Calculated properties

| formula | space group | case | functional | remark | result |
|---|---|---|---|---|---|
| the second intermediate in the aqueous cleavage of the Si-O bond of Si(OH)3-OB(OH)3⁻ (a cluster model of borosilicate glass) by H3PO4 with H3O⁺ | - | 3 further explicit waters, etchant at 1 mol/L, its parts already together, associative path; at this point: adduct | ωB97M-V/SMD//B3LYP-D4 | - | Si-O Wiberg bond order (bond to the leaving group) 0.36; IAO net charge q(Si) of the central atom 1.89 e; q_IAO(leaving O) -0.71 e |
| H-passivated Si(111) with a single H on every outermost Si atom | - | reaction Si-H* + SiH(NMe2)3 → Si-SiH(NMe2)2* + HNMe2 (ligand exchange on a hydrogen-ended surface), lateral cell size 1.15 nm² | r²SCAN+rVV10 | the saddle covers only part of the step | ZPVE correction to ΔE‡ referenced to the adsorbed reactants 0.11 eV; change in zero-point energy from the separated reactants to the transition state 0.12 eV |
| reaction Rh(acac)(cod)* → Rh(cod)* + acac* on Rh(211) precovered with 11.2 H per nm² | - | 1.78 nm² cell, acac: acetylacetonate, cod: 1,5-cyclooctadiene | RPBE//rev-vdW-DF2 | the clean surface was searched harder than the layer; only an estimate, as no saddle converged; the top lies below the separated reactants or products | transition-state destabilisation relative to the clean surface, both energies referenced to the gas (positive = less stable) 0.80 eV |
| Ag substituting for Al at the Σ5 (310)[001] symmetric tilt grain boundary in θ-CuAl2 | - | 2.2 solute atoms per nm² | r²SCAN | may include another fault beside the boundary | shortest Ag-Al contact 2.69 Å; shortest Ag-Cu contact 2.93 Å; silver solute charge by Bader partitioning -0.67 e; extra boundary-normal displacement of the grains compared with the clean boundary (positive = expansion) 0.01 Å |
| a-Ga-Zn-O (cation ratio Ga:Zn = 1:1) | - | Ga atom (neighbours O at 1.83, 1.83, 1.86 and 1.86 Å; nearest metal Ga at 3.05 Å; 4.16 Å from the defect) at an O vacancy with one H 3.2 Å away (charge 0; as H on metal; the missing O was bonded to 2 Ga and 1 Zn; the metals nearest to the vacant site are Ga at 1.6 Å, Zn at 1.7 Å, Zn at 2.6 Å, Ga at 3.1 Å and Ga at 3.2 Å) | HSE06 on r²SCAN geometries | a learned potential made the glass; this form is never the stable one in HSE06 | s contribution to the local spin moment in the PAW sphere 0.002 electrons; p component of the local spin magnetization in the PAW sphere 0.002 electrons; l = 2 spin population in the atom's PAW augmentation sphere 0.001 electrons |
| pristine wurtzite ZnO(10-10) | - | surface O atom (bonded to 2 Zn, and to Si of the adsorbate; 0.2 Å above the adsorbate-free surface's top heavy atom) beside the adsorbed product of the step Si2Cl6 → SiCl3* + SiCl3* (SiCl3 = trichlorosilyl), 0.75 nm⁻² coverage | r²SCAN ΔSCF on r²SCAN+rVV10 geometries | its lab check passed, but had no case like this; the product may have lower forms | O 1s core-level binding energy (CLBE, from the surface's pre-adsorption vacuum level, aligned to one measured peak) 536.80 eV; XPS chemical shift of O 1s from the substrate component 1.33 eV; initial-state contribution to the O 1s core-level shift relative to the substrate peak 0.64 eV; screening component of the substrate-referenced oxygen 1s binding-energy shift 0.69 eV |
| α-cristobalite SiO2(101) with 4.9 single silanols per nm² | - | band of the Si-O stretch of O bonded to Hf and Si (mixed with the Hf-O stretch of O bonded to Hf and Si; one mode per cell) at the reacting site after the step O-HfCl3* + H2S → O-HfCl2(SH)* + HCl (earlier: HfCl4 binds at O-H and loses Cl as HCl), 1.6 nm² cell | GGA-PBEsol | the product may have lower forms | mean bond distance of the stretching bonds 1.626 Å |
| encounter complex in the gas-phase protolytic reaction of RhF5I with HI yielding RhF4I2 and HF | - | spin-1/2 state | PW6B95-D3(BJ)//ωB97X-D3(BJ) | not checked against measurements; spin-contaminated; a ground state's spin is unsure | ΔH(298 K) relative to separated reactants -71.1 kJ mol⁻¹ |
| a-In–Ga–Zn–O with cation ratio In:Ga:Zn = 10:1:1 | - | O atom (bonded to 2 In and 1 Zn at 1.90 to 2.14 Å), defect-free, melt-quenched sample 5 | HSE06 on r²SCAN geometries | such values missed their lab check; a learned potential made the glass | ¹⁷O quadrupole coupling constant (C_Q) -6.31 MHz |
| non-crystalline HfSiO4 | - | reaction Si-O + HBr → Si-Br + H-O of one molecule with one Si-O bond, at the bond with the lowest TS energy found | r²SCAN on r²SCAN+rVV10 geometries | barely checked against measurements; a learned potential made the glass; probably about 0.2 eV too low, to judge by coupled cluster on molecules; the search is unsure in glasses with a metal; the molecule may have easier ways to react; counts from a state in which the molecule or bond has already parted; the attacked bond doesn't fully break; a higher saddle may lie on the way; the molecule is no longer intact at the start | reaction barrier measured from the molecule's most stable state beside the bond 0.55 eV |
| gas-phase dissociative ionization e⁻ + BMe2Ph → BMePh + CH3⁺ + 2 e⁻ | - | - | PBE0-D3(BJ)//ωB97X-D3(BJ) | not checked against measurements | thermochemical onset at 0 K 14.29 eV |
| InGaZnO4 (amorphous, initially bare) after 2-for-1 substitution of Cl for O at 6.0 O sites per square nanometer | - | reaction O(surface) + 2 HCl(g) → 2 Cl(surface) + H2O(g), A = 1.16 nm² per surface cell | rev-vdW-DF2//r²SCAN+rVV10 | not checked against measurements; a rebuilt layer, which a real surface needn't reach; one patch of a glass that a learned potential made | coverage-averaged reaction energy, 3.4 nm⁻² → this coverage -1.47 eV |
| bare Pt(111) | - | Co atom (in C6H5CoO; bonded to 6 C, and to 2 Pt of the surface) of the adsorbed product of the step CoCp(CO)2 → Co(C5H5)(CO)* + CO*, coverage 0.94 per nm² | r²SCAN on r²SCAN+rVV10 geometries | not fully relaxed in its magnetic state; the product may have lower forms | ground-state Bader charge of Co 0.63 e; Bader charge on Co in the core-hole state, including the charge of the hole 0.46 e; extra electrons in the adsorbate's Bader volumes with the core hole relative to the ground state (overestimate of charge transfer) 1.10 |
| Pd2Si | No. 189 | ruthenium dopant on a palladium site, lowest-energy inequivalent site | r²SCAN | - | QTAIM atomic charge q(Ru) -0.76 e; magnetic moment on the Ru atom 0 μ_B; Ω_rel -0.3 Å3; nearest Ru–Si separation 2.34 Å; nearest Ru–Pd separation 2.88 Å |
| β-Ga2O3 | No. 12 | complex formed by a magnesium dopant on a gallium site and a zinc dopant on a gallium site, ground-state configuration in each charge state | r²SCAN | the pair may not be bound; not checked against measurements | lowest principal value of the elastic dipole tensor for q = -2, E_F = E_VBM (positive = expansive) 6.9 eV; middle eigenvalue of the elastic dipole tensor, charge state -2, E_F at the valence band maximum (positive for lattice expansion) 7.4 eV; P_1 in the -2 charge state for E_F = E_v (elastic dipole principal values ordered P_1 ≥ P_2 ≥ P_3, positive for dilatation of the crystal) 8.0 eV |
| C on N's site beside a vacancy of N in free-standing monolayer h-BN | - | - | r²SCAN+rVV10 + SOC | such values missed their lab check | ε(0/+1) − E_v 0.12 eV; ε(+1/0) − E_vac -5.92 eV; ε(-1/0) − E_v 4.20 eV; ε(0/-1) − E_vac -1.85 eV |